DFT results

* AlTi (#123), L10 structure, in compression along [110], other stresses relaxed: r²SCAN distance between the Ti-Ti neighbours that the load stretches most (at 10% compressive strain) 2.842 Å, distance between the Ti-Ti neighbours that the load stretches most (at 12% compressive strain) 2.841 Å